r²SCAN+D3(BJ) predicts that SSeTe2Zr2 [P3m1, trigonal] (-0.8% uniaxial strain along [11-20]) has a lowest optical-branch frequency at the BZ center (negative for an imaginary mode) of 20.31 cm^-1.

PBEsol gives B2BaRh3 [P6/mmm, hexagonal] (-1% biaxial strain in the (0001) plane) (remark: without LO-TO splitting) a highest phonon wavenumber at q = 0 (without LO–TO splitting) of 555 cm^-1.

r2SCAN gives BaNiCu2 [R3m] a lowest optical-branch frequency at the BZ center (negative for an imaginary mode) of 41.41 cm^-1.

Stillinger-Weber (force field) predicts that Cd5HgS2Te4 [P3m1, trigonal] has a lowest optical-branch frequency at the BZ center (negative for an imaginary mode) of 26.45 cm^-1.

r²SCAN+rVV10 gives SnW2Se6 [C2/m] (remark: without LO-TO splitting) a highest phonon wavenumber at q = 0 (without LO–TO splitting) of 299 cm^-1.

PET-OMAD-S (machine-learned potential) predicts that GaAl2As3 [I-4m2] (-2.4% biaxial strain in the (110) plane) has a Tr(κL)/3 at room temperature of 32.16 W/m-K, a lattice thermal conductivity perpendicular to the c axis at room temperature of 35.02 W/m-K and a Tr(κL)/3 at room temperature with zero isotopic mass variance of 32.45 W/m-K.

MACE-MPA-0 (machine-learned potential) gives MgO6Ta2 [Imm2, orthorhombic] a lowest optical-branch frequency at the BZ center (negative for an imaginary mode) of 68.64 cm^-1.

HSE06 gives AlO6Pb2Ta [R-3, rhombohedral] an elastic Debye temperature θD of 459.1 K.

r²SCAN+SOC gives F6RaRb [Pm-3, cubic] (-2% uniaxial strain along [001]) a density of states N(E) averaged over approximately EF ± 0.2 eV of 1.322 states/eV per atom, a strain energy of 0.280 meV atom⁻¹ and an applied uniaxial stress (σ > 0 for tension) of -0.251 GPa.

PET-OMat-S (machine-learned potential) gives MgS6Sr5 [C2/m, monoclinic] (-2.4% uniaxial strain along [010]) a mean atomic volume of 25.9 Å^3/atom.

optB88-vdW predicts that F6FrPt [R-3m, rhombohedral] has a calculated band-gap energy of 0.00 eV.

r2SCAN predicts that PdPt2Se8Sn [P-1, triclinic] has a density of states N(E) averaged over approximately EF ± 0.4 eV of 0.178 states/eV per atom.

PBEsol+D3(BJ) predicts that Cs5AgCl4 [I4/mmm] has a mean atomic volume of 40.1 Å^3/atom.

LAK predicts that ordered Mg0.5Zn0.5Se [P3m1, trigonal] (at 4.5 GPa) has a mean atomic volume of 23.5 Å^3/atom.

optB88-vdW gives AlCoRu [Cmcm, orthorhombic] (+0.8% biaxial strain in the (001) plane) a calculated band-gap energy of 0.00 eV.

PET-OMat-S (machine-learned potential) predicts that GaPdRhZn [P4mm, tetragonal] has an elastic stiffness coefficient c44 of 71.65 GPa and a νH of 0.349.